| formula | space group | method | remark | net magnetization [μ_B/atom] |
|---|---|---|---|---|
| monoclinic Sr2HoIrO6 | C2/m | r2SCAN | 4f moments left out | 0.20 |
| PbAlO(BO3) | Pnma | HSE06 | - | 0.00 |